r2SCAN+rVV10 with HSE06 band edges gives a P42/mnm MgF2 (110)/R-3m RbNdO2 (0001) heterostructure, coincidence cell 2 (remark: 4f levels left out) a VBO (MgF2 − RbNdO2) of -8.62 eV and a CBO (MgF2 − RbNdO2) of -3.77 eV.
r2SCAN+rVV10 with HSE06 band edges gives a Fm-3m SrF2 (110)/Pnma Sr3SiO (100) heterostructure a VBO (SrF2 − Sr3SiO) of -7.74 eV and a CBO (SrF2 − Sr3SiO) of 0.646 eV.
r2SCAN+rVV10 with HSE06 band edges gives a P-3m1 La2O3 (01-11)/P-3m1 Ac2O3 (01-11) heterostructure a VBO (La2O3 − Ac2O3) of -0.172 eV and a CBO (La2O3 − Ac2O3) of 0.221 eV.
r2SCAN+rVV10 with HSE06 band edges predicts that an Ama2 Sr2SnS4 (010)/P4mm BaTiO3 (110) heterostructure has a VBO (Sr2SnS4 − BaTiO3) of 1.69 eV and a CBO (Sr2SnS4 − BaTiO3) of 1.99 eV.
r2SCAN+rVV10 with HSE06 band edges gives Ia-3 Lu2O3(100) on Fm-3m BaS(100) a VBO (Lu2O3 − BaS) of -1.52 eV and a CBO (Lu2O3 − BaS) of 1.13 eV.
r2SCAN+rVV10 with HSE06 band edges gives a Fm-3m Xe (110)/R-3m SrCN2 (11-20) heterostructure, coincidence cell 2 a VBO (Xe − SrCN2) of -3.27 eV and a CBO (Xe − SrCN2) of -0.704 eV.
r2SCAN+rVV10 with HSE06 band edges gives a P4/nmm LiOH (001)/R-3m BaSiF6 (10-10) heterostructure a VBO (LiOH − BaSiF6) of 3.13 eV and a CBO (LiOH − BaSiF6) of -1.00 eV.
r2SCAN+rVV10 with HSE06 band edges predicts that Fm-3m LiF(100) on P-4m2 Ga2AsP(100) [zincblende (110)], fit 2 has a VBO (LiF − Ga2AsP) of -5.77 eV and a CBO (LiF − Ga2AsP) of 4.32 eV.
r2SCAN+rVV10 with HSE06 band edges gives a Fm-3m MgS (100)/P4mm PbTiO3 (100) heterostructure a VBO (MgS − PbTiO3) of 0.672 eV and a CBO (MgS − PbTiO3) of 1.65 eV.
r2SCAN+rVV10 with HSE06 band edges gives a Fm-3m LiI (110)/Pnma MgB4 (101) heterostructure, coincidence cell 3 a VBO (LiI − MgB4) of -2.43 eV and a CBO (LiI − MgB4) of 1.86 eV.
r2SCAN+rVV10 with HSE06 band edges gives a Fm-3m NaCl (110)/Fm-3m CrN (100) heterostructure a VBO (NaCl − CrN) of -3.44 eV and a CBO (NaCl − CrN) of 1.63 eV.
r2SCAN+rVV10 with HSE06 band edges gives Fm-3m NaI(100) on I4/mmm Rb2CaH4(001) a VBO (NaI − Rb2CaH4) of 0.316 eV and a CBO (NaI − Rb2CaH4) of 0.357 eV.
r2SCAN+rVV10 with HSE06 band edges gives a Fm-3m LiCl (100)/Pca21 CoAsS (010) heterostructure a VBO (LiCl − CoAsS) of -2.26 eV and a CBO (LiCl − CoAsS) of 3.85 eV.
r2SCAN+rVV10 with HSE06 band edges gives R3c LiTaO3(11-20) on P21/c ZrO2(110) a VBO (LiTaO3 − ZrO2) of -0.484 eV and a CBO (LiTaO3 − ZrO2) of -0.442 eV.
r2SCAN+rVV10 with HSE06 band edges gives a Fm-3m NaBr (100)/P3121 BaZnO2 (01-12) heterostructure a VBO (NaBr − BaZnO2) of -1.06 eV and a CBO (NaBr − BaZnO2) of 0.297 eV.
r2SCAN+rVV10 with HSE06 band edges predicts that a Fm-3m BaF2 (111)/Fm-3m ThO2 (111) heterostructure has a VBO (BaF2 − ThO2) of -2.48 eV and a CBO (BaF2 − ThO2) of 0.322 eV.